Q: What does r2SCAN meta-GGA give for ilmenite-type sodium manganese trichloride?
A: The calculated band gap is 3.47 eV.

Q: What does HSE06 hybrid DFT give for Al4P3Sb (I-42m)?
A: The calculated band gap is 1.75 eV.

Q: What does DD-PBE0 give for wurtzite magnesium telluride (uniaxially strained by -3% along [11-20])?
A: The calculated band gap is 3.57 eV.
When unstrained MgTe (β, wurtzite, P63mc) is measured, the band gap is 3.49 eV (direct).

Task: estimate the OFR2 result for IrRhCdPb (F-43m, No. 216).
Answer: calculated band gap 0.00 eV

Task: estimate the GW (G0W0 from r2SCAN) result for AlInGaBAs4 (Pm, No. 6).
Answer: calculated band gap 0.95 eV

Task: estimate the r2SCAN meta-GGA result for Li5AgCu4 (Cmmm, No. 65) (uniaxially strained by -2.25% along [100]).
Answer: calculated band gap 0.00 eV

Task: estimate the rev-vdW-DF2 result for chalcopyrite CuTlTe2 (ε_biax = -1.5% in the (001) plane, all other strains zero).
Answer: calculated band gap 0.00 eV
Experimentally, unstrained CuTlTe2 (phase not stated) has a band gap of 0.9 eV.

Q: What does DFT-LDA give for ZrNiCuZn (F-43m, No. 216)?
A: The calculated band gap is 0.00 eV.

Task: estimate the HISS+SOC result for Mg3ZrAu4 (Im-3m) (on the lattice of Mg3ZrIr4).
Answer: calculated band gap 0.00 eV

Q: What does HSEsol give for Pt3Au6ZnHg2 (Cmm2) (+1% biaxial strain in the (100) plane)?
A: The calculated band gap is 0.00 eV.

Q: What does DFT (PBEsol) give for CsAgF2 (R-3m, No. 166) (using the RbAgF2 cell parameters)?
A: The calculated band gap is 2.98 eV.

Task: estimate the HSE06 hybrid DFT result for LaSc5Al4 (P4/mmm).
Answer: calculated band gap 0.00 eV